Calculated properties

With r2SCAN meta-GGA, we obtain for B and Sr on each other's sites in SrB6 [Pm-3m] (charge: 0) (remark: ends as another defect, in which an exchanged atom lies far from the site that it was given) an energy to exchange two nearby atoms of 14.53 eV.

Calculations on the Ca–V exchange defect in cavoite (V$_{3}$CaO$_{7}$) (charge: 0) with r²SCAN+U yield an energy to exchange two nearby atoms of 1.91 eV.

With r²SCAN+U, we obtain for La and Na on each other's sites in NaLaFeWO6 [P21] (charge: 0) an energy to exchange two nearby atoms of 0.88 eV.

Calculations on the Pb–Sn exchange defect in Sn$_{3}$PbTe$_{4}$ [Cmmm, No. 65] (charge: 0) with r²SCAN+rVV10 yield an energy to exchange two nearby atoms of -0.01 eV.

With r2SCAN meta-GGA, we obtain for the Au–Pd exchange defect in Au$_{2}$PdF$_{8}$ [P2$_{1}$/c, No. 14] (charge: 0) an energy to exchange two nearby atoms of 1.28 eV.

With r2SCAN meta-GGA, we obtain for the Ge–W exchange defect in tungsten digermanide (WGe$_{2}$) [Pnma, No. 62] (charge: 0) an energy to exchange two nearby atoms of 3.88 eV.

With r2SCAN meta-GGA, we obtain for the As–Cu exchange defect in Cu$_{12}$As$_{4}$S$_{13}$ tennantite (charge: 0) (remark: ends as another defect, in which an exchanged atom lies far from the site that it was given) an energy to exchange two nearby atoms of 1.07 eV.

Calculations on the F–O exchange defect in cesium difluorophosphate (CsPO$_{2}$F$_{2}$) [Pnma, No. 62] (charge: 0) with r2SCAN meta-GGA yield an energy to exchange two nearby atoms of 0.12 eV.

With r2SCAN meta-GGA, we obtain for the Ca–Ir exchange defect in IrCaF$_{6}$ [R$\bar{3}$, No. 148] (charge: 0) an energy to exchange two nearby atoms of 2.70 eV.

With r2SCAN meta-GGA, we obtain for the Ba–Pt exchange defect in Pt$_{2}$Ba$_{5}$O$_{9}$ [P321, No. 150] (charge: 0) an energy to exchange two nearby atoms of 0.13 eV.

Calculations on the O–Te exchange defect in β-tellurium dioxide (charge: 0) with r²SCAN+rVV10 (remark: ends as another defect, in which an exchanged atom lies far from the site that it was given) yield an energy to exchange two nearby atoms of 6.29 eV.

With r²SCAN+rVV10, we obtain for the Bi–Zn exchange defect in Bi$_{2}$ZnBa [I4/mmm, No. 139] (charge: 0) an energy to exchange two nearby atoms of 2.30 eV.

Calculations on the Ca–Si exchange defect in calcium thiosilicate (Ca$_{2}$SiS$_{4}$) [Pnma, No. 62] (charge: 0) with r2SCAN meta-GGA yield an energy to exchange two nearby atoms of 3.41 eV.

Calculations on V and Y on each other's sites in Y2VO5 [C2/c] (charge: 0) with r²SCAN+U yield an energy to exchange two nearby atoms of 2.50 eV.

With r2SCAN meta-GGA, we obtain for Al and Ti on each other's sites in Ti3AlC [Pm-3m] (charge: 0) an energy to exchange two nearby atoms of 2.40 eV.

Calculations on the Mg–Sn exchange defect in inverse spinel magnesium orthostannate [Imma, No. 74] (charge: 0) with r2SCAN meta-GGA yield an energy to exchange two nearby atoms of 0.68 eV.